In₃SiCP₂N in Pm
functional: PBEsol
volume: 18.1 Å³/atom

Ga7P2Bi2Sb3 in R3m, at 4 GPa
functional: PBEsol
volume: 25.2 Å³/atom

TiFeN in P4/nmm, spins up-up-down-down
functional: HSE06
computed band gap: 0.00 eV

Pd₄V₃Ta in P1̄
functional: PET-OMAD-S (machine-learned potential)
elastic Debye temperature: 301.2 K

CrRb₃S₄ in I4̄3m
functional: r2SCAN
magnetic moment: 0.12 μB/atom

HgSbP in R3m
functional: LDA
formation energy: 0.17 eV/atom

In₃Cu₃Pd₂ in P6̄2m
functional: r2SCAN
volume: 16.7 Å³/atom

NbO in Pm3̄m, +1.5% [111] uniaxial strain
functional: HSE06
computed band gap: 0.00 eV
experiment: unstrained NbO (NaCl type, Pm-3m): band gap 0 eV (a metal, no gap)

C9H9ClO3 in P21, at 2 GPa
functional: r2SCAN+D3(BJ)
remark: doubtful: two programs disagree under rVV10
hole mass (harmonic mean over directions): 2.040 m_e

delta-WC, +0.75% isotropic strain within the (112̄0) plane
functional: HSEsol
density of states within about 0.2 eV of the Fermi level: 0.087 states/eV per atom
energy relative to the unstrained cell: 3.590 meV/atom
mean in-plane stress, positive in tension: 7.499 GPa

MnAsS₄ in C2/m, ↑↑↓
functional: HSE06
largest spin moment on one atom: 3.156 μB

SnNiPd in P4/nmm
functional: r2SCAN+rVV10
formation energy: -0.31 eV/atom

SO₂ in P2₁, under an applied pressure of 1.5 GPa
functional: HSE06+D3
computed smallest direct gap: 4.642 eV

Sc₂PAs in R3̄m
functional: OFR2
formation energy: -1.56 eV/atom

Co₂BaSi in P6₃/mmc, -1.2% isotropic strain within the (0001) plane
functional: PET-OMat-S (machine-learned potential)
energy relative to the unstrained cell: 3.834 meV/atom
mean in-plane stress, positive in tension: -2.553 GPa

Cu₃Pt₄Co in P3m1
functional: PBEsol
magnetic moment: 0.31 μB/atom

Lu3Ru2Zn4 in C2/m, on the lattice of La3Ru2Zn4
functional: HSE06
computed band gap: 0.00 eV

C₆H₁₄O₅ in C2
functional: HSE06+D3(BJ)
computed band gap: 7.33 eV

Cs4CdSc2Cl12 in R-3m
functional: r2SCAN
computed band gap: 4.17 eV

Ca2CrP3 in P-1, -3% biaxial strain in the (001) plane
functional: r2SCAN+rVV10
density of states within about 0.4 eV of the Fermi level: 0.409 states/eV per atom
energy relative to the unstrained cell: 10.15 meV/atom
mean in-plane stress, positive in tension: -2.768 GPa

Rh₃Hf₂ in I4/mmm
functional: TASK
density of states within about 0.2 eV of the Fermi level: 0.533 states/eV per atom

LuTaO4 in I41/amd
functional: N12
onset of strong absorption (10 per μm): 5.508 eV
reflectance at 589 nm: 12.57 %
refractive index at 589 nm: 2.098
extinction coefficient at 589 nm: 0.000
refractive index at 193 nm: 2.685
extinction coefficient at 193 nm: 1.200

InScS₂ in R3m
functional: PBEsol
volume: 21.6 Å³/atom

Sn₂Pb₂STe₃ in Pmmm
functional: TASK
remark: doubtful
hole mass (harmonic mean over directions): 0.065 m_e

GaZnNi₄N₂ in P6̄m2
functional: r2SCAN
density of states within about 0.2 eV of the Fermi level: 0.680 states/eV per atom
shear modulus (Hill average): 68.87 GPa
Young's modulus (Hill average): 182.0 GPa
elastic constant C11: 239.1 GPa
elastic constant C12: 106.3 GPa
elastic constant C13: 145.6 GPa

CdMgBa₂As₄ in I4̄m2, lattice parameters set to Ba₂MgZnAs₄ values
functional: HSE06
computed band gap: 0.24 eV

Na₂CN₂ in C2/m
functional: GLLB-SC
remark: doubtful
hole mass (harmonic mean over directions): 2.412 m_e

Hg₂ZnSSe₂ in P3m1
functional: r2SCAN
density of states within about 0.2 eV of the Fermi level: 0.410 states/eV per atom

Cu3AsS3Se in Cm
functional: MACE-MPA-0 (machine-learned potential)
lowest optical phonon at the zone centre (negative if imaginary): 72.83 cm⁻¹

NiBaF₆ in R3̄m, +4.5% isotropic strain within the (0001) plane
functional: HSE06
computed smallest direct gap: 4.068 eV
hole mass (harmonic mean over directions): 4.258 m_e
energy relative to the unstrained cell: 11.07 meV/atom
mean in-plane stress, positive in tension: 2.787 GPa

NiCo₆Ti₅ in Immm, under an applied pressure of 4.5 GPa
functional: r2SCAN
lattice constant a: 3.964 Å
lattice constant b: 6.171 Å
lattice constant c: 11.82 Å
density: 7.486 g/cm³
mean distance to the nearest neighbour: 2.435 Å
shortest distance from Ni to its first shell of neighbours: 2.580 Å

TiNiO₃ in R32, R32 ordered phase, 88% dissimilar pairs
functional: rigid-ion Morse (force field)
remark: not the ground state
transverse speed of sound in a polycrystal: 4.395 km/s
elastic Debye temperature: 672.7 K